{"formula": "K4PbSe2SnTe2", "sg": "Pm", "xc": "DFT (PBEsol)", "formation energy [eV per atom]": -0.8}
{"formula": "Al4CoFeIr4Ni2Zr4", "sg": "I-42m", "xc": "GAM", "remark": "doubtful", "formation energy [eV per atom]": -0.6}
{"formula": "AuCuPt7", "sg": "Imm2", "xc": "BEEF-vdW", "remark": "doubtful: it includes the strain energy of another functional's geometry", "formation energy [eV per atom]": 0.0}
{"formula": "GeHgTe4Tl2", "sg": "I-42m", "xc": "r2SCAN+SOC", "remark": "doubtful: it includes the strain energy of another functional's geometry", "formation energy [eV per atom]": -0.2}
{"formula": "Al3NiPt2", "sg": "R3m", "xc": "OFR2", "remark": "doubtful: it includes the strain energy of another functional's geometry", "formation energy [eV per atom]": -0.7}
{"formula": "Mg3ZnGa4", "sg": "Immm", "xc": "MACE-MPA-0 (machine-learned potential)", "formation energy [eV per atom]": -0.1}
{"formula": "BrDyS", "sg": "Pmmn", "case": "freestanding sheet, 1-layer slab", "xc": "r2SCAN+D3(BJ)", "formation energy [eV per atom]": -2.3}
{"formula": "Au3Ba2", "sg": "R-3m", "xc": "PBEsol+D3", "remark": "doubtful: it includes the strain energy of another functional's geometry", "formation energy [eV per atom]": -0.6}
{"formula": "Hf5NbC3", "sg": "P31m", "xc": "hybrid DFT (HSE06)", "formation energy [eV per atom]": -0.7}
{"formula": "Al4CoNi5Ta2", "sg": "I4/mmm", "xc": "N12", "formation energy [eV per atom]": -0.5}
{"formula": "Nb2PdS6", "sg": "C2/m", "xc": "r2SCAN+D3(BJ)", "formation energy [eV per atom]": -1.0}
{"formula": "MnAlSi", "sg": "P4/nmm", "xc": "DFT (PBEsol)", "formation energy [eV per atom]": -0.3}
{"formula": "Rh3Sn4", "sg": "C2/m", "xc": "hybrid DFT (HSE06)", "remark": "doubtful: it includes the strain energy of another functional's geometry", "formation energy [eV per atom]": -0.6}
{"formula": "Pt4S6SeTe", "sg": "Cm", "xc": "rev-vdW-DF2", "formation energy [eV per atom]": -0.4}
{"formula": "AlHg2Sr2Zn", "sg": "P-6m2", "xc": "PET-MAD-S 1.6 (machine-learned potential)", "formation energy [eV per atom]": -0.4}
{"formula": "CrIrMnSi", "sg": "F-43m", "xc": "DFT (PBEsol)", "remark": "doubtful", "formation energy [eV per atom]": -0.4}
{"formula": "PPtRu", "sg": "F-43m", "xc": "DFT (LDA)", "remark": "doubtful: it includes the strain energy of another functional's geometry", "formation energy [eV per atom]": -0.5}
{"formula": "Au2La2Ni", "sg": "C2/m", "xc": "DFT (r2SCAN)", "formation energy [eV per atom]": -0.7}
{"formula": "C3GeSi7Sn", "sg": "Cm", "xc": "PET-OMat-S (machine-learned potential)", "formation energy [eV per atom]": 0.3}
{"formula": "TaNb3Mn2Ru6", "sg": "I4mm", "xc": "AM05", "remark": "doubtful: it includes the strain energy of another functional's geometry", "formation energy [eV per atom]": -0.1}
{"formula": "Al5MoRu6", "sg": "Immm", "xc": "PET-OMAD-S (machine-learned potential)", "formation energy [eV per atom]": -0.6}
{"formula": "VNiGa", "sg": "I4mm", "xc": "DFT (PBEsol)", "formation energy [eV per atom]": -0.3}
{"formula": "HfSeTe", "sg": "Pm", "xc": "MS-B86bl", "remark": "doubtful: it includes the strain energy of another functional's geometry", "formation energy [eV per atom]": -1.1}
{"formula": "Y2Pd5SiGe", "sg": "P4mm", "xc": "DFT (LDA)", "formation energy [eV per atom]": -1.0}